DFT results

formula  space group  theory  remark  total magnetic moment per atom [μB per atom]
HfFeRh2  I4/mmm  r²SCAN  -  1.0
Ca3Cu2Ru  P63/mcm, hexagonal  r²SCAN  -  0.0
S6ScTm3  F222, orthorhombic  r²SCAN  4f moments left out  0.0
AuCoCu2GeRe  P1, triclinic  r²SCAN  the magnetic order is undecided  0.0